| Compound | Space group | Case | Theory | Remark | Highest Γ-point phonon frequency [cm⁻¹] |
|---|---|---|---|---|---|
| YZnGa | P63mc | - | HSE06 | without LO-TO splitting | 213 |
| rhombohedral ordered Ge0.1Si0.9 | #160 | - | r²SCAN | without LO-TO splitting | 512 |
| tetragonal Cs2PbCl2At2 | #139 | at 6 GPa | LDA | without LO-TO splitting | 237 |
| orthorhombic AuSnSb2 | #65 | - | HISS | without LO-TO splitting | 138 |
| FeNi3 | I4/mmm | on the lattice of FePd3 | r²SCAN | without LO-TO splitting | 139 |
| tetragonal LaSc2In | #123 | - | MACE-MPA-0 (machine-learned potential) | without LO-TO splitting | 161 |
| Na3In2GaO6 | P-31m | -1% uniaxial strain along [0001] | r²SCAN | without LO-TO splitting | 534 |
| cubic TiMo2 | #227 | - | PBEsol | without LO-TO splitting | 372 |